We ran HSE06 on the complex formed by tin replacing indium and interstitial hydrogen in InP (in its lowest form at each charge) (remark: the pair may not be bound) and found that its change in defect formation energy at -1.5% volumetric strain under hydrostatic deformation, charge state +2, Fermi level at the VBM is 112 meV, its change in defect formation energy at +1.5% volumetric strain under hydrostatic deformation, charge state +2, Fermi level at the VBM is -109 meV, its formation energy relative to the unstrained crystal at -2% biaxial strain in the (001) plane, most stable orientation, defect charge +2, Fermi energy at the valence band edge is 255 meV, its formation energy relative to the unstrained crystal at +2% biaxial strain in the (001) plane, most stable orientation, defect charge +2, Fermi energy at the valence band edge is 83 meV, its change in defect formation energy at -1% strain under uniaxial stress along [110] for charge state +2, most favorable orientation, Fermi level at the VBM is 125 meV and its change in defect formation energy at +1% strain under uniaxial stress along [110] for charge state +2, most favorable orientation, Fermi level at the VBM is 6 meV.

We ran HSE06 on the complex formed by carbon replacing oxygen and carbon replacing silicon in alpha-quartz SiO2 (in its lowest form at each charge) (remark: not checked against measurements) and found that its change in defect formation energy at -1.5% volumetric strain under hydrostatic deformation, charge state +2, Fermi level at the VBM is -102 meV, its change in defect formation energy at +1.5% volumetric strain under hydrostatic deformation, charge state +2, Fermi level at the VBM is 119 meV, its formation enthalpy change of the defect in charge state +2 with -2% equibiaxial strain in the (001) plane, Fermi energy at the valence-band edge is -426 meV, its formation enthalpy change of the defect in charge state +2 with +2% equibiaxial strain in the (001) plane, Fermi energy at the valence-band edge is 517 meV, its change in defect formation energy at -1% strain under uniaxial stress along [100] for charge state +2, most favorable orientation, Fermi level at the VBM is -177 meV and its change in defect formation energy at +1% strain under uniaxial stress along [100] for charge state +2, most favorable orientation, Fermi level at the VBM is 78 meV.

We ran HSE06 on the complex formed by magnesium replacing scandium and an oxygen-site vacancy in cubic Sc2O3 (in its lowest form at each charge) (remark: the supercell may bias an open shell's anisotropy; not checked against measurements) and found that its formation energy change ΔE_form of the defect in charge state 0 for a -1.5% hydrostatic change in cell volume is -28 meV, its formation energy change ΔE_form of the defect in charge state 0 for a +1.5% hydrostatic change in cell volume is 18 meV, its ΔE_f at -2% biaxial strain in the (001) plane, lowest-energy defect orientation, q = 0 is -84 meV, its ΔE_f at +2% biaxial strain in the (001) plane, lowest-energy defect orientation, q = 0 is -9 meV, its strain-induced shift in formation energy for the lowest-energy defect orientation, uniaxial stress along [110], -1% strain, q = 0 is -25 meV and its strain-induced shift in formation energy for the lowest-energy defect orientation, uniaxial stress along [110], +1% strain, q = 0 is -12 meV.

When Mg on Hf's site next to Sc on Hf's site in monoclinic HfO2 (space group P21/c) (in its lowest form at each charge) is calculated with HSE06 (remark: not checked against measurements), the change in defect formation energy at -1.5% volumetric strain under hydrostatic deformation, charge state -1, Fermi level at the VBM is 8 meV, the change in defect formation energy at +1.5% volumetric strain under hydrostatic deformation, charge state -1, Fermi level at the VBM is 25 meV, the formation enthalpy change of the defect in charge state -1 with -2% equibiaxial strain in the (001) plane, Fermi energy at the valence-band edge is 20 meV, the formation enthalpy change of the defect in charge state -1 with +2% equibiaxial strain in the (001) plane, Fermi energy at the valence-band edge is -64 meV, the ΔE_f (q = -1, E_F = E_VBM) at -1% strain under uniaxial stress along [100] is 64 meV and the ΔE_f (q = -1, E_F = E_VBM) at +1% strain under uniaxial stress along [100] is -61 meV.

When the complex formed by gallium replacing aluminum and an oxygen-site vacancy in sapphire (Al2O3) (in its lowest form at each charge) is calculated with HSE06 (remark: not checked against measurements), the change in defect formation energy at -1.5% volumetric strain under hydrostatic deformation, charge state +2, Fermi level at the VBM is 154 meV, the change in defect formation energy at +1.5% volumetric strain under hydrostatic deformation, charge state +2, Fermi level at the VBM is -156 meV, the formation enthalpy change of the defect in charge state +2 with -2% equibiaxial strain in the (001) plane, Fermi energy at the valence-band edge is 434 meV, the formation enthalpy change of the defect in charge state +2 with +2% equibiaxial strain in the (001) plane, Fermi energy at the valence-band edge is -63 meV, the change in defect formation energy at -1% strain under uniaxial stress along [100] for charge state +2, most favorable orientation, Fermi level at the VBM is 74 meV and the change in defect formation energy at +1% strain under uniaxial stress along [100] for charge state +2, most favorable orientation, Fermi level at the VBM is -18 meV.

When the complex formed by nitrogen replacing oxygen and sodium replacing magnesium in MgO (in its lowest form at each charge) is calculated with HSE06 (remark: the supercell may bias an open shell's anisotropy; not checked against measurements), the formation energy change ΔE_form of the defect in charge state 0 for a -1.5% hydrostatic change in cell volume is 130 meV, the formation energy change ΔE_form of the defect in charge state 0 for a +1.5% hydrostatic change in cell volume is -129 meV, the ΔE_f at -2% biaxial strain in the (001) plane, lowest-energy defect orientation, q = 0 is 232 meV, the ΔE_f at +2% biaxial strain in the (001) plane, lowest-energy defect orientation, q = 0 is -234 meV, the strain-induced shift in formation energy for the lowest-energy defect orientation, uniaxial stress along [110], -1% strain, q = 0 is 23 meV and the strain-induced shift in formation energy for the lowest-energy defect orientation, uniaxial stress along [110], +1% strain, q = 0 is -95 meV.

When the complex formed by magnesium replacing silicon and titanium replacing silicon in 4H-SiC (space group P63mc, no. 186) (in its lowest form at each charge) is calculated with HSE06 (remark: the spin is unsure; not checked against measurements), the formation energy change ΔE_form of the defect in charge state 0 for a -1.5% hydrostatic change in cell volume is 280 meV, the formation energy change ΔE_form of the defect in charge state 0 for a +1.5% hydrostatic change in cell volume is -277 meV, the formation enthalpy change of the defect in charge state 0 with -2% equibiaxial strain in the (001) plane is 605 meV, the formation enthalpy change of the defect in charge state 0 with +2% equibiaxial strain in the (001) plane is -772 meV, the strain-induced shift in formation energy for the lowest-energy defect orientation, uniaxial stress along [100], -1% strain, q = 0 is 105 meV and the strain-induced shift in formation energy for the lowest-energy defect orientation, uniaxial stress along [100], +1% strain, q = 0 is -188 meV.

We ran HSE06 on a gallium-on-phosphorus antisite in GaP (in its lowest form at each charge) (remark: not checked against measurements) and found that its change in defect formation energy at -1.5% volumetric strain under hydrostatic deformation, charge state -2, Fermi level at the VBM is 78 meV, its change in defect formation energy at +1.5% volumetric strain under hydrostatic deformation, charge state -2, Fermi level at the VBM is -80 meV, its formation energy relative to the unstrained crystal at -2% biaxial strain in the (001) plane, most stable orientation, defect charge -2, Fermi energy at the valence band edge is -52 meV, its formation energy relative to the unstrained crystal at +2% biaxial strain in the (001) plane, most stable orientation, defect charge -2, Fermi energy at the valence band edge is -405 meV, its change in defect formation energy at -1% strain under uniaxial stress along [110] for charge state -2, most favorable orientation, Fermi level at the VBM is -92 meV and its change in defect formation energy at +1% strain under uniaxial stress along [110] for charge state -2, most favorable orientation, Fermi level at the VBM is -98 meV.

We ran HSE06 on the complex formed by scandium replacing zirconium and scandium replacing zirconium in monoclinic ZrO2 (space group P21/c, no. 14) (in its lowest form at each charge) (remark: not checked against measurements) and found that its formation energy change ΔE_form of the defect in charge state 0 for a -1.5% hydrostatic change in cell volume is -13 meV, its formation energy change ΔE_form of the defect in charge state 0 for a +1.5% hydrostatic change in cell volume is 27 meV, its formation enthalpy change of the defect in charge state 0 with -2% equibiaxial strain in the (001) plane is -6 meV, its formation enthalpy change of the defect in charge state 0 with +2% equibiaxial strain in the (001) plane is -31 meV, its ΔE^f (q = 0, σ ∥ [100], ε = -1%) is 19 meV and its ΔE^f (q = 0, σ ∥ [100], ε = +1%) is -16 meV.

We ran HSE06 on the complex formed by substitutional germanium and a carbon interstitial in C (space group Fd-3m, no. 227) (in its lowest form at each charge) (remark: the spin is unsure) and found that its formation energy change ΔE_form of the defect in charge state 0 for a -1.5% hydrostatic change in cell volume is 941 meV, its formation energy change ΔE_form of the defect in charge state 0 for a +1.5% hydrostatic change in cell volume is -918 meV, its ΔE_f at -2% biaxial strain in the (001) plane, lowest-energy defect orientation, q = 0 is 1449 meV, its ΔE_f at +2% biaxial strain in the (001) plane, lowest-energy defect orientation, q = 0 is -2548 meV, its strain-induced shift in formation energy for the lowest-energy defect orientation, uniaxial stress along [110], -1% strain, q = 0 is 331 meV and its strain-induced shift in formation energy for the lowest-energy defect orientation, uniaxial stress along [110], +1% strain, q = 0 is -680 meV.

We ran HSE06 on the complex formed by tin replacing indium and an indium-site vacancy in bixbyite In2O3 (space group Ia-3, no. 206) (in its lowest form at each charge) (remark: not checked against measurements) and found that its change in defect formation energy at -1.5% volumetric strain under hydrostatic deformation, charge state -2, Fermi level at the VBM is 57 meV, its change in defect formation energy at +1.5% volumetric strain under hydrostatic deformation, charge state -2, Fermi level at the VBM is -72 meV, its formation energy relative to the unstrained crystal at -2% biaxial strain in the (001) plane, most stable orientation, defect charge -2, Fermi energy at the valence band edge is -81 meV, its formation energy relative to the unstrained crystal at +2% biaxial strain in the (001) plane, most stable orientation, defect charge -2, Fermi energy at the valence band edge is -228 meV, its change in defect formation energy at -1% strain under uniaxial stress along [110] for charge state -2, most favorable orientation, Fermi level at the VBM is -35 meV and its change in defect formation energy at +1% strain under uniaxial stress along [110] for charge state -2, most favorable orientation, Fermi level at the VBM is -61 meV.

We ran HSE06 on the complex formed by fluorine replacing oxygen and fluorine replacing oxygen in α-quartz GeO2 (in its lowest form at each charge) (remark: the pair may not be bound; not checked against measurements) and found that its change in defect formation energy at -1.5% volumetric strain under hydrostatic deformation, charge state -2, Fermi level at the VBM is 9 meV, its change in defect formation energy at +1.5% volumetric strain under hydrostatic deformation, charge state -2, Fermi level at the VBM is -10 meV, its formation enthalpy change of the defect in charge state -2 with -2% equibiaxial strain in the (001) plane, Fermi energy at the valence-band edge is 88 meV, its formation enthalpy change of the defect in charge state -2 with +2% equibiaxial strain in the (001) plane, Fermi energy at the valence-band edge is -118 meV, its change in defect formation energy at -1% strain under uniaxial stress along [100] for charge state -2, most favorable orientation, Fermi level at the VBM is 19 meV and its change in defect formation energy at +1% strain under uniaxial stress along [100] for charge state -2, most favorable orientation, Fermi level at the VBM is -32 meV.